Formula & System & Functional & Remark & Result \\
\hline
amorphous In-Ga-Zn-O (In:Ga:Zn = 4:2:3) & O atom (bonded to 1 In, 1 Ga and 2 Zn; 3.77 Å from the defect) at interstitial H (charge +1; as a hydroxyl; nearest metals Zn at 2.3 Å, Zn at 2.4 Å, Zn at 2.4 Å, In at 2.5 Å and Ga at 3.0 Å) & LAK on r²SCAN geometries & such values missed their lab check; a learned potential made the glass & ¹⁷O quadrupolar coupling constant C_Q -2.17 MHz \\
amorphous In-Zn oxide (In:Zn = 1:5) & O atom (bonded to 1 In and 3 Zn at 1.89 to 2.41 Å), defect-free, quenched sample 2 & r²SCAN & such values missed their lab check; a learned potential made the glass & ¹⁷O quadrupolar coupling constant C_Q 3.83 MHz; EFG asymmetry parameter η 0.66 \\
amorphous In-Ga-Zn-O (In:Ga:Zn = 1:2:1) & O atom (bonded to 1 In, 1 Ga and 1 Zn at 1.77 to 2.06 Å), pristine, quenched model 4 & r²SCAN & such values missed their lab check; a learned potential made the glass & ¹⁷O quadrupolar coupling constant C_Q 4.33 MHz; EFG asymmetry parameter η 0.89 \\
amorphous indium-gallium oxide (1:2 In:Ga) & O atom (bonded to 1 In and 2 Ga at 1.85 to 2.07 Å) (the higher in coupling of 2 such), pristine, quenched model 1 & r²SCAN & such values missed their lab check; a learned potential made the glass & ¹⁷O quadrupolar coupling constant C_Q 6.53 MHz; EFG asymmetry parameter η 0.28 \\
amorphous form of InGaZnO$_{4}$ & O atom (bonded to 2 In and 1 Ga; 3.03 Å from the defect) at interstitial H (charge -1; as H on metal; nearest metals In at 1.7 Å, Ga at 2.4 Å, In at 2.6 Å, In at 3.1 Å and In at 3.2 Å) & r²SCAN & such values missed their lab check; a learned potential made the glass; usually not the lowest form at this charge & ¹⁷O quadrupolar coupling constant C_Q 3.28 MHz; EFG asymmetry parameter η 0.55 \\
amorphous In-Ga-Zn-O (In:Ga:Zn = 1:3:2) & O atom (bonded to 1 Ga and 3 Zn at 1.90 to 2.02 Å), pristine, quenched model 3 & HSE06 on r²SCAN geometries & such values missed their lab check; a learned potential made the glass & ¹⁷O quadrupolar coupling constant C_Q 3.07 MHz \\
amorphous In-Zn oxide (In:Zn = 1:3) & O atom (bonded to 1 In and 3 Zn at 1.96 to 2.43 Å), defect-free, quenched sample 3 & r²SCAN & such values missed their lab check; a learned potential made the glass; the sign means little, as η is near 1 & ¹⁷O quadrupolar coupling constant C_Q -3.49 MHz; EFG asymmetry parameter η 0.94 \\
amorphous indium-zinc oxide (5:1 In:Zn) & O atom (bonded to 3 In; 3.96 Å from the defect) at an O vacancy (charge +2; the missing O was bonded to 2 In and 1 Zn; nearest metals In at 1.9 Å, Zn at 2.0 Å, In at 2.2 Å, In at 3.0 Å and In at 3.2 Å) & LAK on r²SCAN geometries & such values missed their lab check; a learned potential made the glass; the structure isn't a minimum in HSE06 & ¹⁷O quadrupolar coupling constant C_Q 3.31 MHz \\